[PBEsol] molybdenum (Im-3m, cubic), C atoms randomly occupying interstitial sites, 6.0 per 100 lattice sites: typical distance from C to the nearest C = 3.74 Å, typical distance from C to the nearest Mo = 1.97 Å, typical distance from Mo to the nearest Mo = 2.65 Å